Calculated properties

tetragonal Lu2CH2 (I-4m2) was studied in DFT (PBEsol), where its calculated lowest direct bandgap equals 1.391 eV.
A sheet of BiSbS3 (+2.4% biaxial strain in its plane) was studied in DFT (PBEsol) (remark: doubtful), where its electron affinity χ equals 5.59 eV.